At the HSE06 (partly with r2SCAN force constants) + T-matrix and Boltzmann transport level, C-site Ga (GaC) in 4H-SiC (polytype 4H, C(h) site, q = 0, 1 unpaired electron(s), defect density 1×10^20 cm^-3, T = 300 K, within the RTA) (remark: the same calculation in r2SCAN missed its lab check; leaves out scattering by the defect's spin or reorientation; rough, as its electronic state depends on the k-points) shows a phonon frequency (below which 50% of the heat is carried) of 2.4 THz and a phonon mean free path (below which 50% of the heat is carried) of 850 nm. At the PBEsol on HSE06 geometries level, Al-site Ru (RuAl) in α-Al2O3 (charge +2, spin 3/2, about C3 symmetry, nucleus: Al with 6 O at 1.82 to 2.05 Å, 3.6 Å from the atom with the most spin, mean of 3 alike) shows a quadrupole coupling eQVzz/h of ²⁷Al of 3.83 MHz and a net spin on the atom (in its Voronoi cell) of 0.005 electrons. According to r²SCAN, an O atom (bonded to 1 In, 1 Ga and 1 Zn; 2.05 Å from the defect) at interstitial H (charge +1; as a hydroxyl; nearest metals Ga at 2.5 Å, Zn at 2.5 Å, Zn at 2.6 Å, In at 2.8 Å and Ga at 3.0 Å) in amorphous mixed oxide of indium, gallium and zinc in the atomic proportions 1:2:1 (remark: not checked against measurements; a learned potential made the glass; without the cell's charged background, about 0.2 eV higher per unit of positive charge; with the core hole its sign may differ) has an initial-state O 1s binding-energy shift (relative to its element's mean in the defect-free film) of 0.32 eV and an initial-state O 1s binding-energy shift (relative to the same atom without the defect) of 0.20 eV. At the r²SCAN level, interstitial In diffusion in Ta4N5 (space group I4/m) (remark: not checked against measurements; a lower path may be missing) shows a migration barrier (along [001]) of 4.28 eV, a upper bound on the migration barrier (in all three dimensions) of 4.87 eV and a solution energy at the highest saddle (against bulk In) of 8.89 eV. According to r2SCAN with semicore states, an O atom (bonded to 4 Zn at 1.88 to 2.06 Å) in amorphous Ga-Zn oxide (Ga:Zn = 1:2) (defect-free, quenched sample 5) (remark: such values missed their lab check; a learned potential made the glass; the sign means little, as η is near 1) has a quadrupole coupling C_Q of ¹⁷O of -1.01 MHz. According to RPBE on rescaled r2SCAN geometries, a freestanding 0.87-nm-diameter nanowire oriented along the [110] direction of Mo3Si (space group Pm-3n) (28 atoms per unit cell, composition Mo21Si7) (remark: this method missed its lab check on elements' work functions) has a work function of 3.64 eV. At the r²SCAN level, the Ge-Hf pair (GeY–HfY) in cubic Y2O3 (space group Ia-3) (lowest-energy configuration for each charge state) (remark: the supercell may bias an open shell's anisotropy; not checked against measurements) shows a slope of the formation energy with tensile biaxial strain in the (001) plane (charge -1, Fermi level at the valence band top, minimum over orientations) of -67 meV/%, a slope of the formation energy with tensile biaxial strain in the (001) plane (charge -1, Fermi level at the valence band top, maximum over orientations) of 57 meV/%, a slope of the formation energy with tensile strain under uniaxial stress along [110] (charge -1, Fermi level at the valence band top, minimum over orientations) of -54 meV/% and a slope of the formation energy with tensile strain under uniaxial stress along [110] (charge -1, Fermi level at the valence band top, maximum over orientations) of 68 meV/%. According to LAK on r2SCAN geometries, an O atom (bonded to 3 Ga at 1.85 to 1.97 Å) (the lower in coupling of 2 such) in a-GaZnO (Ga:Zn = 2:1) (defect-free, melt-quenched sample 3) (remark: such values missed their lab check; a learned potential made the glass) has a quadrupole coupling C_Q of ¹⁷O of 4.14 MHz. According to r2SCAN+rVV10//rev-vdW-DF2, the reaction Ru(chd)(CO)3* → Ru(cyclo[CH2CHCHCHCHCH])(CO)3* + H* on Al-terminated RuAl(100) precovered with 16.1 H per nm² (1.61 nm² cell, chd: 1,3-cyclohexadiene) (remark: the same calculation in rev-vdW-DF2 missed its lab check on clean surfaces' barriers) has an activation barrier from the adsorbed reactant of 1.05 eV. At the HSEsol level, the As-Li pair (AsN–LiGa) in wurtzite GaN (lowest-energy configuration for each charge state) (remark: its two charges lie on unlike sites or axes; not checked against measurements) shows a transition level above valence band (0/-1) of 1.47 eV, a pressure coefficient of the transition level's height above the valence band (0/-1) of 26 meV/GPa and a pressure coefficient of the transition level's depth below the conduction band (0/-1) of 10 meV/GPa. At the HSE06 ΔSCF on r2SCAN geometries level, Nb on Hf's site next to interstitial N in monoclinic HfO2 (space group P21/c) (charge 0, on the O site with 3 Hf at 2.04 to 2.14 Å, atom: Nb with 7 O at 1.98 to 2.31 Å and 1 N at 2.02 Å, part of the defect) (remark: such values missed their lab check, which had only other elements) shows a core-level Nb 3d binding-energy shift (relative to Nb on Hf's site at charge +1) of -0.93 eV. At the rev-vdW-DF2 on r2SCAN+rVV10 geometries level, one CH4 molecule in amorphous-phase TiSi2O6 (at one cell's bottleneck, in a ring of 2 Ti, 5 Si and 7 O atoms, centred 1.8 Å from the nearest atom of the undisturbed glass, closest contact H to O 1.99 Å) (remark: not checked against measurements; a learned potential made the glass; bonds of the glass change; a lower path may be missing) shows a barrier to permeation (highest point of the easiest path through the glass, relative to the free gas) of 1.46 eV and a barrier to diffusion (highest point of the easiest path through the glass, relative to the lowest site) of 1.70 eV. At the RPBE on r2SCAN geometries level, Pt on Ta's site in Ta5N6 (space group P63/mcm) (the lowest of the inequivalent sites) (remark: not checked against measurements) shows a solution energy (against bulk Pt and bulk Ta) of 4.17 eV. According to HSE06 ΔSCF on r2SCAN geometries, an O atom (neighbours Ga at 1.91 Å (which has 4 O), Ga at 1.93 Å (5 O), Ga at 2.24 Å (5 O), Ga at 2.27 Å (5 O); 1.55 Å from the defect) at an O vacancy (charge +2; the missing O was bonded to 3 Ga; nearest metals Ga at 1.7 Å, Ga at 2.0 Å, Ga at 2.8 Å, Ga at 3.3 Å and Ga at 3.3 Å) in amorphous Ga2O3 (remark: not checked against measurements; a learned potential made the glass; includes a lasting rearrangement of the glass; without the cell's charged background, about 0.2 eV higher per unit of positive charge) has a core-level O 1s binding-energy shift (relative to its element's mean in the defect-free film) of 0.10 eV. At the DD-r2SCAN level, Mg on Zn's site next to a vacancy of In in InGaZnO4 (space group P2/m) (with its cations ordered, on the In site with 6 O neighbours at a mean 2.19 Å, net spin 2 μB at charge -1 and 1 μB at charge -2) (remark: the same atoms are lower as another defect; such values missed their lab check) shows a vertical emission energy if radiative (electron capture at charge -1) of 0.78 eV, a vertical photoionization energy (electron release from charge -2) of 3.26 eV, a vertical emission energy if radiative (hole capture at charge -2) of 0.83 eV and a vertical photoionization energy (hole release from charge -1) of 3.30 eV. According to r²SCAN, a Zn atom (bonded to 3 O and 1 H; to 3 O without the defect; 1.70 Å from the defect) at an O vacancy with one H 2.2 Å away (charge -1; as H on metal; the missing O was bonded to 4 Zn; the metals nearest to the vacant site are Zn at 1.6 Å, Zn at 1.6 Å, Zn at 1.9 Å, Zn at 2.3 Å and Zn at 3.4 Å) in a-InZnO (In:Zn = 1:5) (remark: not checked against measurements; a learned potential made the glass; it may ionize in a larger cell; metals trap two of the electrons, and in HSE06 such forms are almost never as stable as charge +1; without the cell's charged background, about 0.2 eV higher per unit of positive charge; with the core hole its sign may differ) has an initial-state Zn 1s binding-energy shift (relative to its element's mean in the defect-free film) of 0.67 eV and an initial-state Zn 1s binding-energy shift (relative to the same atom without the defect) of -0.40 eV. According to LAK on r2SCAN geometries, hexagonal GaN (P63mc) with Zr substituting for 6.25% of the Ga atoms (2.7×10²¹ cm⁻³) (periodic dopants in the neutral charge state, lattice vectors of the r2SCAN-relaxed undoped host, spin-orbit effects omitted) (remark: not checked against measurements; dopant states pin the Fermi level, so the carrier count is an estimate) has a share of the conduction band edge on Zr of 0.9 % and a spin splitting of the conduction band edge (minority minus majority) of 0.020 eV. According to rev-vdW-DF2, the band of the Si-H stretch of SiH bonded to three Si (6 modes per cell) at the reacting site before the step Si-H* + Ru(EtCp)(dmpd) → Si-Ru(EtCp)* + Hdmpd (dmpd = 2,4-dimethylpentadienyl) on Si(100)-(2×1)-H phase with all dimers doubly occupied as H–Si–Si–H (1.2 nm² surface cell) has a mean length of the stretching bonds of 1.505 Å. According to HSE06 (relaxed in HSE06), one H sitting in an O vacancy of amorphous Ga-Sn oxide having Ga:Sn = 1:1 (site mean) (remark: a learned potential made the glass; not checked against measurements) has a reaction energy per H of filling the vacancy from H2 gas (negative if favourable) (charge 0 when empty and +1 when filled, Fermi level at the conduction band minimum) of -0.15 eV and a reaction energy per H of filling the vacancy from H2 gas (negative if favourable) (charge +2 when empty and +1 when filled, Fermi level at the conduction band minimum) of -0.53 eV. At the ωB97X-D3(BJ) level, the reactant complex of the gas-phase insertion ScCp2Cl + SiH2 → Sc(SiH2Cl)Cp2 (total electron spin 0) shows an entropy at 298 K and 1 bar relative to the separated reactants of -162.1 J/(mol K), a C-Si distance (additional bond between the two reactants) of 2.04 Å, a C-Si Mayer bond order (additional bond between the two reactants) of 0.73 and a total Hirshfeld charge on the first reactant's atoms of 0.08 e. At the level of a mean-field microkinetic model on RPBE//rev-vdW-DF2 (worse than guessing on published processes), thermal ALD of MoSi2 on Mo/Si-terminated tetragonal MoSi2(110) from MoI4, then SiH3Cl (doses: 10 Pa for 2 s then 100 Pa for 10 s, with 5 s purges) (remark: this model missed its lab check; growth from the precursor alone may be false; some by-products' volatility is assumed; no growth of MoSi2; that may be false, as this functional puts deposition too far uphill) shows a net Mo growth per cycle (100 °C) of 0.00 atoms/nm², a net Si growth per cycle (100 °C) of 0.00 atoms/nm², a net Mo growth per cycle (200 °C) of 0.00 atoms/nm² and a net Si growth per cycle (200 °C) of 0.00 atoms/nm². At the r2SCAN with HSE06 band edges level, O-site Br (BrO) in cubic La2O3 (under the most favourable growth conditions for the dopant, Δμ_Br = -3.84 eV and Δμ_O = -6.12 eV relative to the elemental phases) (remark: not converged with the cell's size; not checked against measurements) shows a formation energy with Fermi level at valence band top (charge +1) of -1.80 eV and a formation energy with Fermi level in mid gap of 0.66 eV. At the PBEsol level, the band of the symmetric C-H stretch of CH2 bonded to C and Zn (mixed with the antisymmetric C-H stretch of CH3 bonded to C; one mode per cell) at the reacting site after the step ZnEt2 → ZnEt* + Et* on bare Rh(111) (1.0 nm² cell) (remark: not checked against measurements; the product may have lower forms) shows an infrared intensity (per cell, field normal to the surface) of 2.4 km/mol. According to r²SCAN, Zr in fcc Al at the Σ = 11 symmetric tilt boundary, GB plane (113), rotation axis [1-10] (preferred segregation site, areal solute density 1/0.93 nm⁻²) (remark: may depend on the cell's size) has a shortest Zr-Al distance from the solute of 2.87 Å, a Bader charge of the Zr solute of 0.87 e and a Voronoi volume of the Zr solute of 17.5 Å³.